| Compound | Functional | Remark | Thermodynamic threshold energy at 0 K [eV] |
|---|---|---|---|
| gas-phase dissociative ionization e⁻ + GaH3(NMe3) → GaH2(NMe3)⁺ + H + 2 e⁻ | CCSD(T)//ωB97X-D3(BJ) | not checked against measurements | 8.89 |
| the gas-phase dissociative ionization e⁻ + Rh(CO)(PF3) → Rh(PF3)⁺ + CO + 2 e⁻ | ωB97M-V//ωB97X-D3(BJ) | not checked against measurements; unsure, as CCSD(T) disagrees | 8.97 |
| gas-phase dissociative ionization e⁻ + InMe2F → InMe2 + F⁺ + 2 e⁻ | B2GP-PLYP-D3(BJ)//ωB97X-D3(BJ) | not checked against measurements | 22.55 |
| the gas-phase dissociative ionization e⁻ + SnMe(OH) → SnMe + OH⁺ + 2 e⁻ | ωB97M-V//ωB97X-D3(BJ) | not checked against measurements | 16.89 |